Calculated properties

Formula  Space group  System  Functional  Result
trigonal CaMg$_{2}$P$_{2}$O$_{8}$  P-3, No. 147  -  MACE-MPA-0 (machine-learned potential)  mean atomic volume 13.8 Å³ per atom
triclinic SnPbGe$_{2}$Si$_{8}$  P1, No. 1  +2.4% equibiaxial strain in (010), other strain components zero  MN15  computed minimum direct band gap 1.998 eV